DFT results

β-Si3N4 (space group P63/m), O migration by the interstitial mechanism, path: the lowest for long-range travel along one line, charge -2
functional: r²SCAN
remark: a rival form or path lies close; not checked against measurements
activation volume for migration (positive when the barrier increases with pressure): -2.2 Å^3
dE_m/dε for in-plane biaxial strain, (001) plane (ε > 0 in tension): 107 meV/%
(∂Em/∂ε)_min over orientations, uniaxial stress along [100], tension positive: -17 meV/%
maximum strain derivative of the migration barrier over orientations, uniaxial stress along [100] (tensile strain positive): 63 meV/%

HF-assisted hydrolysis of the Si–F bond in Si(OH)3-F in aqueous solution, 3 additional explicit H₂O, etchant at 1 mol L⁻¹, associative reaction path
functional: LC-ωPBE-D3(BJ)/SMD//B3LYP-D4
remark: this method missed its lab check; the change with temperature is unreliable
log10 of the pseudo-first-order Eyring rate constant per bond in s⁻¹ at 80 °C and 1 mol/L etchant: -0.2

bare Cu(100), reaction aniline → NHPh* + H* (by N-H scission), 1.01 nm² cell
functional: r2SCAN+rVV10
N–H separation at the saddle point for the bond that breaks: 1.69 Å
lower limit of the transition-state imaginary frequency: 777 1/cm
ΔE_ZPE of the transition state with respect to the isolated reactants: -0.25 eV

reaction PtBr2(CO)(g) + e⁻ → PtBr2⁻(g) + CO⁺(g) + e⁻
functional: B2GP-PLYP-D3(BJ)//ωB97X-D3(BJ)
remark: not checked against measurements
minimum energy thermochemically required for the reaction at 0 K: 12.32 eV

borosilicate glass with a 4:15 molar ratio of boron to silicon (model composition Si30B8O72), reaction B-O + H2O → B-OH + H-O of one molecule with one B-O bond, at a single typical bond 1.36 Å long, where the attacked boron has 3 B–O bonds and the leaving oxygen has 1 O–B and 1 O–Si bonds 125° apart
functional: PBE0-D3(BJ) on r2SCAN+rVV10 geometries
remark: the glass is a bond-switching model
theoretical gamma-point energy gap of the simulation cell before exposure to the molecule: 8.24 eV
theoretical Γ-point band gap of the supercell in the pre-reaction complex: 7.96 eV
theoretical electronic gap of the cell at k = 0 in the transition state (TS): 8.15 eV
theoretical band gap Eg of the simulation cell (Γ point, product): 8.20 eV

NiSi2 (space group Fm-3m, cubic), suspended (111)-oriented film, 1.24 nm in thickness,, 12-atomic-layer slab, both surfaces Si-terminated, unrelaxed spacing of 0.78 Å to the subsurface Ni layer, ordered H adlayer (8 atoms/nm²) on the top surface, T = 300 K, transport along [10-1]
functional: RPBE on rescaled r2SCAN geometries
remark: not checked against measurements
width-normalized ballistic conductance: 7.96 G₀/nm
Sharvin conductance per unit area: 0.488 ×10¹⁵ S/m²
ballistic conductance per unit area relative to bulk: 0.819
conductivity relative to bulk at the same constant relaxation time: 0.706
ballistic conductance normalized to the clean-film value in the same crystallographic direction: 0.904

InGaZnO4 in the amorphous state, In atom (bonded to 6 O; 3.02 Å from the defect) at interstitial H (charge +1; as a hydroxyl; nearest metals Ga at 2.5 Å, Zn at 2.5 Å, Zn at 2.7 Å, Ga at 2.8 Å and Ga at 3.0 Å)
functional: r²SCAN
remark: not checked against measurements; a learned potential made the glass; includes a lasting rearrangement of the glass; without the cell's charged background, about 0.2 eV higher per unit of positive charge; with the core hole its sign may differ
initial-state contribution to the In 1s binding energy shift from the average over In atoms in the defect-free film: -0.16 eV
change in the atom's initial-state In 1s binding energy on introducing the defect: 0.14 eV

(110) face of silicon capped with hydrogen atoms, reaction GaCl3(g) + H* → GaCl2* + HCl(g) (exchange with a surface group; the two bonds swap partners) at a surface Si atom, 1.25 nm² simulation cell
functional: r2SCAN+rVV10
remark: other bonds change too
bond distance of the new Ga-Si bond in the product state: 2.38 Å

wurtzite AlN with 16.7% Zn and 16.7% Ti on the cation sublattice, (0001) film, -2% epitaxial strain, one Al32Zn8Ti8N48 SQS supercell
functional: LDA
remark: the same calculation in r2SCAN+rVV10 missed its lab check
ε∞,⊥: 5.74
electronic contribution-only relative permittivity ε∞,33, 3 ∥ c: 6.10

Sn on S's site in free-standing monolayer PdS2 (pentagonal)
functional: rev-vdW-DF2
remark: depends on the cell's size; not checked against measurements
formation energy when neutral (from α-Sn and α-S): 1.03 eV

zinc-blende GaP (space group F-43m), Ta on Ga's site, neutral, 2 unpaired electrons
functional: r2SCAN + T-matrix and Boltzmann transport
remark: this method missed its lab check; leaves out scattering by the defect's spin or reorientation
defect concentration for a 10% reduction in lattice thermal conductivity at room temperature: 1.7e+18 cm⁻³
defect concentration for a 50% reduction in lattice thermal conductivity at room temperature: 3.4e+19 cm⁻³

substitutional N at the O site in amorphous Ga2O3, O site originally coordinated by three Ga atoms at 1.82, 1.91 and 1.95 Å
functional: HSE06 (relaxed in HSE06)
remark: a learned potential made the glass; not checked against measurements, and a related check on crystals missed; one site in one model
(0/+1) donor level below the conduction band: 1.61 eV
(-1/0) acceptor level below the conduction band: 1.23 eV
(-1/+1) transition level above the valence band: 2.29 eV
(0/+1) donor level above the valence band: 2.10 eV
(-1/0) acceptor level above the valence band: 2.48 eV

the reaction Ta(NH)Br* → Ta(HBr)N* on N-terminated ε-TaN(10-11)
functional: r2SCAN+rVV10//rev-vdW-DF2
remark: this method puts whole depositions too far uphill
reaction energy with each species adsorbed separately: 2.52 eV

adsorbate-free Mo (110) facet, O atom (bonded to 3 Mo of the surface) of reacted N2O (split into N2 (on Mo) and O (on Mo)), at a coverage of 0.89/nm²
functional: r2SCAN on r2SCAN+rVV10 geometries
remark: other products may be lower
ground-state Bader charge of O: -1.09 e
final-state Bader charge of O, including the core-hole charge: -0.76 e
increase in the adsorbate's Bader electron population with the core hole (an overestimate of the charge transfer): 0.68

ZrO2:Sc (6.25 cat%) in the monoclinic P21/c phase with compensating V_O on 1.56% of sites, εxx = εyy = +3% referred to the polar phase's (111) plane, this phase's own lowest-energy orientation, one SQS realization, Zr30Sc2O63
functional: r2SCAN+rVV10
average QTAIM atomic charge of Sc: 2.11 e
average QTAIM atomic charge of Zr: 2.68 e
average QTAIM atomic charge of O: -1.34 e

CHC-covered N/Ti-terminated TiN(100), periodic surface cell of 1.07 square nanometres
functional: rev-vdW-DF2
remark: at best metastable in rev-vdW-DF2; a forced packing, past saturation
surface work function at 11.2 adsorbates/nm²: 3.46 eV
mean net charge per adsorbate from Bader analysis, coverage 11.2 per nm²: -0.43 e